DFT results

We ran r2SCAN on B substituting for C next to Cl substituting for C (B_C–Cl_C) in 4H-CSi (4H stacking, defect charge -2, C site with 4×Si at 1.88 to 1.90 Å plus C site with 4×Si at 1.89 Å) (remark: such values missed their lab check; the frozen core may make Si's shifts 10 to 20% too large) and found that its initial-state Si 2p core-level binding energy shift relative to the pristine crystal for an atom 4.0 Å from the defect center is -1.23 eV and its initial-state Si 2p core-level binding energy shift relative to the pristine crystal for an atom 4.5 Å from the defect center is -0.54 eV.